DFT results

- amorphous HfO2 surface bearing 6.7 OH groups per nm², reaction [C4H7O2]* + Hf(NMe2)4 → NMe2* + [C4H7O2]Hf(NMe2)3* (Hf(NMe2)4 = tetrakis(dimethylamido)hafnium) at a full inhibitor layer of butanoic acid (bound by nPrCOOH + OH* → C4H7O2* + H2O; 5.0 per nm²), less one molecule per cell,, supercell area of 1.19 nm²: rev-vdW-DF2//r²SCAN+rVV10 (remark: not checked against measurements; a higher saddle may lie on the way; from a constrained structure, not a true saddle; one patch of a glass that a learned potential made) transition-state energy referenced to the reactants at infinite separation 2.64 eV, activation energy from the adsorbed state 3.35 eV
- clean (111) surface of copper, HfCl4 adsorbed on a full inhibitor layer of p-toluidine (bound by toluidine → C7H8N* + ½ H2; 4.0 per nm²), less one molecule per cell,, 1.48 nm² slab cell, gas phase at 10 Pa: transition-state theory on rev-vdW-DF2//r²SCAN+rVV10 (remark: not checked against measurements; it binds more strongly between the inhibitors; with estimated vibrations) log10 of the equilibrium fractional coverage of the molecular (non-dissociated) precursor state at 250 °C, ignoring its reactions -9.3
- pristine TiN(100), reaction [C6H6N]* + Mo(CO)6 → [C6H6N]Mo(CO)5* + CO at a full inhibitor layer of aniline (bound by aniline → C6H6N* + ½ H2; 4.5 per nm²), less one molecule per cell,, 1.78 nm² slab cell, gas phase at 10 Pa: transition-state theory on r²SCAN+rVV10 (remark: not checked against measurements; its electronic state is in doubt; with estimated vibrations) log10 of the net rate per site in s⁻¹ at 150 °C, ignoring competing reactions -13.0, log10 of the net rate per site in s⁻¹ at 250 °C, ignoring competing reactions -11.0, log10 of the net rate per site in s⁻¹ at 350 °C, ignoring competing reactions -9.7
- bare Ru(0001), reaction Ru(tmm)(CO)3 → C7H5O3Ru* + H* (by C-H scission; Ru(tmm)(CO)3 = tricarbonyl(trimethylenemethane)ruthenium) at a full inhibitor layer of (dimethylamino)dimethyl(octyl)silane (bound by SiMe2(nOct)(NMe2) → SiC12H28N* + ½ H2; 1.9 per nm²), 1.57 nm² cell: r²SCAN+rVV10 (remark: an unconfirmed saddle) C–H distance between the reacting atoms in the transition state 1.56 angstrom, H–Ru distance between the reacting atoms in the transition state 1.70 angstrom, C–Ru distance between the reacting atoms in the transition state 2.06 angstrom
- amorphous SiO2 surface bearing 4.1 OH groups per nm², bis(ethylcyclopentadienyl)ruthenium adsorbed on a full inhibitor layer of (dimethylamino)dimethyl(3,3,3-trifluoropropyl)silane (bound by SiMe2(C2H4CF3)(NMe2) + H* → SiC5H10F3* + C2H7N; 2.1 per nm²), less one molecule per cell,, supercell area of 1.45 nm²: rev-vdW-DF2//r²SCAN+rVV10 (remark: not checked against measurements; one patch of a glass that a learned potential made; the slab has a lower form) adsorption energy of the intact molecule, negative when bound -1.04 eV
- bare W(110), reaction HfCp2Cl2 → C10H9Cl2Hf* + H* (by C-H scission; HfCp2Cl2 = dichlorobis(cyclopentadienyl)hafnium) at a full inhibitor layer of aniline (bound by aniline → C6H6N* + ½ H2; 2.7 per nm²), 1.48 nm² cell, gas at 10 Pa: transition-state theory on optB88-vdW//r²SCAN+rVV10 (remark: not checked against measurements; assumes that the H is carried off; with estimated vibrations) log10 of the net rate per site in s⁻¹ at 150 °C, ignoring competing reactions -11.6, log10 of the net rate per site in s⁻¹ at 250 °C, ignoring competing reactions -9.8, log10 of the net rate per site in s⁻¹ at 350 °C, ignoring competing reactions -8.5
- wurtzite CoO(0001) with 5.7 bridging OH per nm² (a model of cobalt's native oxide), reaction O-H* + Mo(NtBu)2(NMe2)2 → O-Mo(NtBu)2(NMe2)* + HNMe2 (Mo(NtBu)2(NMe2)2 = bis(tert-butylimido)bis(dimethylamido)molybdenum), 1.40 nm² cell, gas at 10 Pa: transition-state theory on optB88-vdW//r²SCAN+rVV10 (remark: not checked against measurements; this method nearly closes the oxide's gap) −k_B d ln k_des/d(1/T) of the gaseous product at 250 °C 0.79 eV, log10 k in s⁻¹ for the product desorption step at 250 °C 10.8
- amorphous Al2O3 surface bearing 7.2 OH groups per nm², reaction MoCl5 → MoCl4* + Cl* at a full inhibitor layer of (dimethylamino)dimethyl(3,3,3-trifluoropropyl)silane (bound by SiMe2(C2H4CF3)(NMe2) + H* → SiC5H10F3* + C2H7N; 1.8 per nm²), supercell area of 1.11 nm²: HSE06-D3(BJ)//r²SCAN+rVV10 (remark: not checked against measurements; a product has no bond to the surface, and might desorb; a surface atom is drawn up, over an unknown barrier; one patch of a glass that a learned potential made; other bonds change too; the slab has a lower form) reaction energy with the products still adsorbed, referenced to the separated reactants -1.76 eV
- clean (110) surface of molybdenum, tris(tert-butoxy)(hydroxy)silane adsorbed on a full inhibitor layer of butanethiol (bound by BuSH → C4H9S* + ½ H2; 5.9 per nm²), less one molecule per cell,, supercell area of 1.54 nm²: transition-state theory on optB88-vdW//r²SCAN+rVV10 (remark: not checked against measurements; with estimated vibrations) log10 k_des (k_des in s⁻¹) for desorption of the intact molecule at 150 °C 8.6, log10 k_des (k_des in s⁻¹) for desorption of the intact molecule at 250 °C 10.7, log10 k_des (k_des in s⁻¹) for desorption of the intact molecule at 350 °C 12.2